Simulation summary

Task: estimate the r2SCAN result for HP2-silicon disulfide (space group P2₁/c).
Answer: mean Si Bader volume 5.9 Å³ and mean S Bader volume 31.2 Å³

Task: estimate the r2SCAN result for La2CP (space group P1).
Answer: mean La Bader volume 22.7 Å³, mean C Bader volume 14.7 Å³ and mean P Bader volume 30.7 Å³

Q: What does r2SCAN give for TlBa2(OH)7 (space group C2/c)?
A: The mean Tl Bader volume is 16.1 Å³, the mean Ba Bader volume is 24.7 Å³, the mean O Bader volume is 17.2 Å³ and the mean H Bader volume is 2.4 Å³.

Task: estimate the r2SCAN result for hexagonal Y₃NiGa₂Al₃ (space group P6̄2m).
Answer: mean Y Bader volume 15.9 Å³, mean Ni Bader volume 23.9 Å³, mean Ga Bader volume 28.1 Å³ and mean Al Bader volume 15.7 Å³

Task: estimate the r2SCAN result for tetragonal ScZrAl (space group P4/nmm).
Answer: mean Sc Bader volume 16.2 Å³, mean Zr Bader volume 20.1 Å³ and mean Al Bader volume 25.3 Å³

Task: estimate the r2SCAN+rVV10 result for tetragonal copper(I) iodide.
Answer: mean Cu Bader volume 14.4 Å³ and mean I Bader volume 37.8 Å³

Task: estimate the r2SCAN result for cubic CoPt₇ (space group Fm3̄m).
Answer: mean Co Bader volume 10.0 Å³ and mean Pt Bader volume 15.7 Å³

Task: estimate the r2SCAN result for rhombohedral Zn₃GaAlSe₆ (space group R3).
Answer: mean Zn Bader volume 14.6 Å³, mean Ga Bader volume 14.5 Å³, mean Al Bader volume 6.5 Å³ and mean Se Bader volume 33.1 Å³

Q: What does r2SCAN give for orthorhombic Y₂TiSnO₇ (space group Imma)?
A: The mean Y Bader volume is 12.4 Å³, the mean Ti Bader volume is 6.8 Å³, the mean Sn Bader volume is 9.8 Å³ and the mean O Bader volume is 13.3 Å³.

Q: What does r2SCAN give for hexagonal Zr₅CuSb₃ (space group P6₃/mcm)?
A: The mean Zr Bader volume is 16.2 Å³, the mean Cu Bader volume is 18.4 Å³ and the mean Sb Bader volume is 29.2 Å³.

Task: estimate the r2SCAN+rVV10 result for tetragonal C₄H₆FN₃Zn (space group I4̄2d).
Answer: mean Zn Bader volume 10.2 Å³, mean C Bader volume 8.5 Å³, mean N Bader volume 12.6 Å³, mean H Bader volume 6.3 Å³ and mean F Bader volume 15.2 Å³

Task: estimate the r2SCAN result for NpFe2Ge2 (space group C2/m).
Answer: mean Np Bader volume 21.1 Å³, mean Fe Bader volume 13.3 Å³ and mean Ge Bader volume 19.2 Å³

Q: What does r2SCAN+rVV10 give for rhombohedral LiAgHg₂Br₆ (space group R3̄)?
A: The mean Li Bader volume is 3.8 Å³, the mean Ag Bader volume is 19.4 Å³, the mean Hg Bader volume is 25.4 Å³ and the mean Br Bader volume is 33.3 Å³.

Q: What does r2SCAN give for orthorhombic Ca₂Pd₂P (space group Immm)?
A: The mean Ca Bader volume is 13.8 Å³, the mean Pd Bader volume is 23.8 Å³ and the mean P Bader volume is 25.0 Å³.

Task: estimate the r2SCAN result for BaCu3Al2 (space group Cmcm).
Answer: mean Ba Bader volume 26.6 Å³, mean Cu Bader volume 21.4 Å³ and mean Al Bader volume 10.8 Å³

Task: estimate the r2SCAN+U result for monoclinic ZnCrO₃ (space group C2/c).
Answer: mean Zn Bader volume 10.1 Å³, mean Cr Bader volume 6.9 Å³ and mean O Bader volume 11.9 Å³

Q: What does r2SCAN+rVV10 give for Cs2Sn2Se5 (space group C2/c)?
A: The mean Cs Bader volume is 37.0 Å³, the mean Sn Bader volume is 19.6 Å³ and the mean Se Bader volume is 37.1 Å³.

Q: What does r2SCAN give for tetragonal RhIr (space group I4₁/amd)?
A: The mean Rh Bader volume is 13.0 Å³ and the mean Ir Bader volume is 14.9 Å³.

Q: What does r2SCAN give for orthorhombic KIn₂F₇ (space group Immm)?
A: The mean K Bader volume is 20.3 Å³, the mean In Bader volume is 10.7 Å³ and the mean F Bader volume is 14.9 Å³.

Q: What does r2SCAN+U give for trigonal NiIr₂F₉ (space group P321)?
A: The mean Ni Bader volume is 9.8 Å³, the mean Ir Bader volume is 12.8 Å³ and the mean F Bader volume is 13.1 Å³.

Q: What does r2SCAN give for trigonal YNi₃As₂ (space group P3̄m1)?
A: The mean Y Bader volume is 15.0 Å³, the mean Ni Bader volume is 11.9 Å³ and the mean As Bader volume is 19.1 Å³.

Q: What does r2SCAN give for tetragonal Ni₁₅Al₄Sn (space group P4/mmm)?
A: The mean Ni Bader volume is 12.7 Å³, the mean Al Bader volume is 5.1 Å³ and the mean Sn Bader volume is 14.3 Å³.

Q: What does r2SCAN+rVV10 give for monoclinic RbNbOCl₄ (space group C2)?
A: The mean Rb Bader volume is 26.0 Å³, the mean Nb Bader volume is 10.5 Å³, the mean O Bader volume is 15.2 Å³ and the mean Cl Bader volume is 30.0 Å³.

Task: estimate the r2SCAN result for cubic SrSnB₁₂ (space group Fm3̄m).
Answer: mean Sr Bader volume 16.7 Å³, mean Sn Bader volume 19.8 Å³ and mean B Bader volume 9.2 Å³